Calculated properties

- pilsenite (Bi4Te3), (11-20) face, 4.4 Å film: PBEsol average distance from each atom to its closest neighbor 2.929 angstrom, film thickness (nucleus to nucleus) 2.268 angstrom, minimum atomic pair distance r_min 2.908 angstrom
- cubic strontium dichloride: r2SCAN calculated largest eigenvalue gap in the neighborhood of the Fermi level 5.938 eV, calculated highest occupied to lowest unoccupied eigenvalue gap 5.938 eV [experiment: band gap 7.5 eV]
- Ta2WSi6(001) surface [C222], 13.0 Å film: r2SCAN density of states within about 0.2 eV of the Fermi energy 0.546 states/eV per atom
- hexagonal gallium mononitride(10-10) surface, 11.2 Å film: r²SCAN+rVV10 ionisation energy 5.92 eV [experiment: GaN (P63mc): ionisation energy 7.5 eV (p-type; sum of electron affinity and band gap)]